{"formula": "MgHF", "sg": "#24", "xc": "r²SCAN", "mean electronic relative permittivity": 1.604, "long-wavelength refractive index (mean over directions)": 1.266}
{"formula": "chalcopyrite silver thiogallate", "case": "(001) biaxial strain, ε = -3%", "lab value": "unstrained AgGaS2 (chalcopyrite, I-42d): electronic permittivity 5.7, refractive index 2.4 (mid-infrared)", "xc": "GGA-PBEsol", "remark": "doubtful", "mean electronic relative permittivity": 7.752, "long-wavelength refractive index (mean over directions)": 2.784}